Calculated properties

Crystal, Symmetry, System, Theory, Result, lab value
Ba3OsSb2O6, P-3m1, -, r2SCAN meta-GGA, density ρ 7.659 g/cc; avg. NN distance rNN 2.253 Å; unit cell dimension a 5.799 Å; c-axis length 7.012 Å; mean Os-site bond distance (CN = 6) 2.116 Å, -
URuGa5, P4/mmm, -, GGA-PBEsol, density ρ 9.305 g/cc; avg. NN distance rNN 2.641 Å; unit cell dimension a 4.287 Å; c-axis length 6.678 Å; mean Ru-site bond distance (CN = 8) 2.522 Å, c = 6.8 Å (HoGa5Co type)
TiNbGe2Si2, F222, -, r2SCAN meta-GGA, density ρ 6.263 g/cc; avg. NN distance rNN 2.588 Å; unit cell dimension a 4.889 Å; b 8.485 Å; c-axis length 8.748 Å; mean Nb-site bond distance (CN = 10) 2.746 Å, -
Mo3Pt2Cu3, R32, -, r2SCAN meta-GGA, density ρ 12.47 g/cc; avg. NN distance rNN 2.545 Å; unit cell dimension a 7.318 Å; c-axis length 7.482 Å; mean Pt-site bond distance (CN = 12) 2.774 Å, -
MgHg3Te4, P-4m2, -, GGA-PBEsol, density ρ 6.875 g/cc; avg. NN distance rNN 2.809 Å; unit cell dimension a 4.608 Å; c-axis length 12.93 Å; mean Hg-site bond distance (CN = 4) 2.823 Å, -
ordered BeSiP1.5As0.5, Fmm2, "P1-ordered, unlike-pair fraction 67%", HSE06 hybrid DFT, density ρ 2.952 g/cc; avg. NN distance rNN 2.189 Å, -
WCl6, P-31m, -, r2SCAN+rVV10, density ρ 3.757 g/cc; avg. NN distance rNN 2.293 Å; unit cell dimension a 6.025 Å; c-axis length 5.576 Å; mean W-site bond distance (CN = 6) 2.293 Å, "WCl6 (rhombohedral, R-3): density = 3.52 g/cm³ (298 K)"
Pb2CdTe3, I4/mmm, -, r2SCAN meta-GGA, density ρ 7.678 g/cc; avg. NN distance rNN 3.059 Å; unit cell dimension a 4.555 Å; c-axis length 18.96 Å; mean Pb-site bond distance (CN = 6) 3.232 Å, -